r2SCAN+rVV10 run on clean hexagonal La2O3(0001) surface, top La atom (originally bonded to 6 O) carrying 1 tfac (the surface has 1 H on its O atoms; tfac = trifluoroacetylacetonate), 1.20 nm^2 surface supercell finished: net Bader charge on the La atom = 2.10 e, combined Bader charge of the ligands = -0.87 e, Δz(La), outward positive = -0.02 angstrom, shortest La–surface bond length = 2.31 angstrom, remaining surface coordination of the La atom, ligands excluded = 6
r2SCAN run on zinc blende ZnS, La_Zn center finished: Bader charge on La for defect charge state q = +1 = 1.88 e
r2SCAN+rVV10 run on LaCl3(10-10), top La atom (originally bonded to 8 Cl) carrying 1 PF3, 1.96 nm² cell finished: net Bader charge on the La atom = 2.12 e, combined Bader charge of the ligands = 0.03 e, Δz(La), outward positive = 0.03 angstrom, shortest La–surface bond length = 2.90 angstrom, remaining surface coordination of the La atom, ligands excluded = 8